Computed values

c-Si, vacancy neighboring a lithium interstitial, charge +1, spin 1, about C3v symmetry, nucleus: Si with 3 Si at 2.35 to 2.36 Å, 3.93 Å from the atom with the most spin / hybrid DFT (HSE06) / net spin on the atom (in its Voronoi cell): -0.165 electrons / net s spin on the atom (in its PAW sphere): -0.006 electrons / net p spin on the atom (in its PAW sphere): -0.062 electrons / net d spin on the atom (in its PAW sphere): 0.002 electrons
HfO2 in Pca21, aluminum substitutional on hafnium neighboring a tantalum substitutional on hafnium, charge -1, spin 1/2, about C1 symmetry, nucleus: Hf with 7 O at 2.03 to 2.29 Å, 3.46 Å from the atom with the most spin / r²SCAN on HSE06 geometries (remark: the electron may be partly the host's own) / net spin on the atom (in its Voronoi cell): 0.003 electrons
4H-SiC, chlorine substitutional on carbon neighboring a vanadium substitutional on silicon, 4H polytype, charge 0, spin 1, on the quasi-cubic site of C and the quasi-cubic site of Si, about Cs symmetry, nucleus: Si with 4 C at 1.84 to 1.93 Å, 2.7 Å from the atom with the most spin, mean of 2 alike / hybrid DFT (HSE06) / net spin on the atom (in its Voronoi cell): 0.016 electrons / net s spin on the atom (in its PAW sphere): 0.004 electrons / net p spin on the atom (in its PAW sphere): 0.001 electrons / net d spin on the atom (in its PAW sphere): 0.005 electrons
monoclinic ZrO2, germanium substitutional on zirconium neighboring a fluorine interstitial, charge 0, spin 1/2, about C1 symmetry, nucleus: F with 3 Zr at 2.15 to 2.64 Å and 3 O at 2.40 to 2.46 Å, part of the defect, 2.4 Å from the atom with the most spin / r²SCAN on HSE06 geometries (remark: a lower, rearranged state exists) / net spin on the atom (in its Voronoi cell): 0.000 electrons
ordered Hf0.5Zr0.5O2 in Pc, aluminum substitutional on zirconium neighboring a tungsten substitutional on hafnium, polar orthorhombic phase, Hf and Zr in alternate (001) planes, charge 0, spin 1/2, about C1 symmetry, nucleus: W with 7 O at 1.91 to 2.25 Å, part of the defect and with the most spin / DD-PBE0 on HSE06 geometries / net spin on the atom (in its Voronoi cell): 0.744 electrons